DFT results

Calculations on U<sub>3</sub>YK<sub>4</sub>S<sub>8</sub> in R-3m with r²SCAN+rVV10 yield a U-projected spin moment magnitude from a calculation with spin-orbit coupling of 2.37 Bohr magnetons and a spin contribution to the total magnetic moment with SOC of 8.66 μB per formula unit.

With r²SCAN+U, we obtain for Mo<sub>2</sub>PuNaO<sub>8</sub> in I-4 a Pu-projected spin moment magnitude from a calculation with spin-orbit coupling of 4.28 Bohr magnetons and a spin contribution to the total magnetic moment with SOC of 4.84 μB per formula unit.

Calculations on CeCsTe<sub>4</sub> in P4/nbm with r²SCAN+rVV10 yield a Ce-projected spin moment magnitude from a calculation with spin-orbit coupling of 0.97 Bohr magnetons and a spin contribution to the total magnetic moment with SOC of 0.99 μB per formula unit.

With r²SCAN+U, we obtain for CuTl<sub>2</sub>F<sub>8</sub> in C2/m a Cu-projected spin moment magnitude from a calculation with spin-orbit coupling of 0.80 Bohr magnetons.

With r²SCAN+U+rVV10, we obtain for MoTlCsBr<sub>6</sub> in P-31c a Tl-projected spin moment magnitude from a calculation with spin-orbit coupling of 0.23 Bohr magnetons, a Mo-projected spin moment magnitude from a calculation with spin-orbit coupling of 2.22 Bohr magnetons and a spin contribution to the total magnetic moment with SOC of 2.00 μB per formula unit.

With r2SCAN, we obtain for U4Os7Ge6 in Im-3m a U-projected spin moment magnitude from a calculation with spin-orbit coupling of 1.54 Bohr magnetons, an Os-projected spin moment magnitude from a calculation with spin-orbit coupling of 0.17 Bohr magnetons and a spin contribution to the total magnetic moment with SOC of 6.18 μB per formula unit.

Calculations on NpRb<sub>2</sub>Br<sub>4</sub>F<sub>2</sub> in C2/m with r²SCAN+rVV10 yield a Np-projected spin moment magnitude from a calculation with spin-orbit coupling of 2.39 Bohr magnetons.

Calculations on CrEuTeO<sub>6</sub> in P-31c with r2SCAN yield a Eu-projected spin moment magnitude from a calculation with spin-orbit coupling of 6.11 Bohr magnetons, a Cr-projected spin moment magnitude from a calculation with spin-orbit coupling of 2.25 Bohr magnetons and a spin contribution to the total magnetic moment with SOC of 8.97 μB per formula unit.

With r2SCAN, we obtain for ZnCu<sub>2</sub>TeO<sub>6</sub> in C2/c a Cu-projected spin moment magnitude from a calculation with spin-orbit coupling of 0.63 Bohr magnetons.

With r²SCAN+rVV10, we obtain for MnNpSn2S5 in Cmc21 a Mn-projected spin moment magnitude from a calculation with spin-orbit coupling of 4.06 Bohr magnetons and a Np-projected spin moment magnitude from a calculation with spin-orbit coupling of 2.77 Bohr magnetons.

With r2SCAN, we obtain for HfULiS<sub>4</sub> in Imma a U-projected spin moment magnitude from a calculation with spin-orbit coupling of 2.19 Bohr magnetons.

With r²SCAN+U, we obtain for UCs<sub>3</sub>I<sub>6</sub> in P4<sub>2</sub>/m a U-projected spin moment magnitude from a calculation with spin-orbit coupling of 2.75 Bohr magnetons and a spin contribution to the total magnetic moment with SOC of 2.90 μB per formula unit.

With r2SCAN, we obtain for NbAm<sub>2</sub>KO<sub>6</sub> in C2/m an Am-projected spin moment magnitude from a calculation with spin-orbit coupling of 5.22 Bohr magnetons.

Calculations on VBiSe<sub>2</sub> in C2 with r2SCAN yield a V-projected spin moment magnitude from a calculation with spin-orbit coupling of 1.77 Bohr magnetons.

With r²SCAN+rVV10, we obtain for U<sub>3</sub>K<sub>3</sub>GeS<sub>8</sub> in R-3m a U-projected spin moment magnitude from a calculation with spin-orbit coupling of 2.00 Bohr magnetons and a spin contribution to the total magnetic moment with SOC of 6.65 μB per formula unit.

Calculations on KCmS<sub>2</sub> in R-3m with r²SCAN+rVV10 yield a magnitude of the Cm spin magnetic moment with spin-orbit coupling of 6.53 Bohr magnetons.

With r2SCAN, we obtain for VTa<sub>3</sub> in Cmcm a V-projected spin moment magnitude from a calculation with spin-orbit coupling of 1.54 Bohr magnetons.

With r2SCAN, we obtain for V<sub>2</sub>IrCsO<sub>8</sub> in P-3 an Ir-projected spin moment magnitude from a calculation with spin-orbit coupling of 0.66 Bohr magnetons and a spin contribution to the total magnetic moment with SOC of 1.71 μB per formula unit.

Calculations on NiCeTlF<sub>6</sub> in P-31c with r²SCAN+U yield a Ce-projected spin moment magnitude from a calculation with spin-orbit coupling of 0.93 Bohr magnetons, a Ni-projected spin moment magnitude from a calculation with spin-orbit coupling of 1.75 Bohr magnetons and a spin contribution to the total magnetic moment with SOC of 2.99 μB per formula unit.

With r2SCAN, we obtain for CrTa<sub>4</sub>Si<sub>3</sub> in I4/mcm a Cr-projected spin moment magnitude from a calculation with spin-orbit coupling of 2.33 Bohr magnetons.

Calculations on UBi<sub>2</sub>Tl<sub>3</sub>Te<sub>6</sub> in C2/m with r²SCAN+rVV10 yield a U-projected spin moment magnitude from a calculation with spin-orbit coupling of 2.52 Bohr magnetons.

Calculations on MnPtS4 in C2/m with r²SCAN+rVV10 yield a Mn-projected spin moment magnitude from a calculation with spin-orbit coupling of 3.03 Bohr magnetons.

Calculations on UPbTlCl<sub>6</sub> in P-31c with r²SCAN+U yield a U-projected spin moment magnitude from a calculation with spin-orbit coupling of 2.61 Bohr magnetons and a spin contribution to the total magnetic moment with SOC of 2.90 μB per formula unit.

With r2SCAN, we obtain for CrIrSe4 in P21/c a Cr-projected spin moment magnitude from a calculation with spin-orbit coupling of 2.49 Bohr magnetons, an Ir-projected spin moment magnitude from a calculation with spin-orbit coupling of 0.14 Bohr magnetons, a Se-projected spin moment magnitude from a calculation with spin-orbit coupling of 0.18 Bohr magnetons and a spin contribution to the total magnetic moment with SOC of 1.58 μB per formula unit.

Calculations on UCrInO<sub>6</sub> in P-31c with r²SCAN+U yield a Cr-projected spin moment magnitude from a calculation with spin-orbit coupling of 2.41 Bohr magnetons and a spin contribution to the total magnetic moment with SOC of 2.99 μB per formula unit.

With r2SCAN, we obtain for HfNiCsS<sub>3</sub> in P-1 a Ni-projected spin moment magnitude from a calculation with spin-orbit coupling of 0.81 Bohr magnetons.

Calculations on PuCdCsSe<sub>3</sub> in Cmcm with r²SCAN+rVV10 yield a Pu-projected spin moment magnitude from a calculation with spin-orbit coupling of 4.69 Bohr magnetons and a spin contribution to the total magnetic moment with SOC of 4.86 μB per formula unit.

Calculations on ZrRuRhSn in F-43m with r2SCAN yield a Ru-projected spin moment magnitude from a calculation with spin-orbit coupling of 0.56 Bohr magnetons, a Rh-projected spin moment magnitude from a calculation with spin-orbit coupling of 0.46 Bohr magnetons and a spin contribution to the total magnetic moment with SOC of 0.99 μB per formula unit.

With r²SCAN+rVV10, we obtain for NH4ReCl6 in C2/c a Re-projected spin moment magnitude from a calculation with spin-orbit coupling of 1.20 Bohr magnetons and a spin contribution to the total magnetic moment with SOC of 1.94 μB per formula unit.

Calculations on GdBa<sub>2</sub>SbO<sub>6</sub> in R-3 with r2SCAN yield a Gd-projected spin moment magnitude from a calculation with spin-orbit coupling of 6.81 Bohr magnetons and a spin contribution to the total magnetic moment with SOC of 6.97 μB per formula unit.

Calculations on Sr3OsN3 in Cmcm with r2SCAN yield an Os-projected spin moment magnitude from a calculation with spin-orbit coupling of 0.27 Bohr magnetons.

Calculations on Pt<sub>2</sub>IrRh<sub>2</sub>Ni<sub>2</sub> in C2/m with r2SCAN yield a Ni-projected spin moment magnitude from a calculation with spin-orbit coupling of 0.97 Bohr magnetons, a Rh-projected spin moment magnitude from a calculation with spin-orbit coupling of 0.58 Bohr magnetons, an Ir-projected spin moment magnitude from a calculation with spin-orbit coupling of 0.57 Bohr magnetons, a Pt-projected spin moment magnitude from a calculation with spin-orbit coupling of 0.20 Bohr magnetons and a spin contribution to the total magnetic moment with SOC of 3.89 μB per formula unit.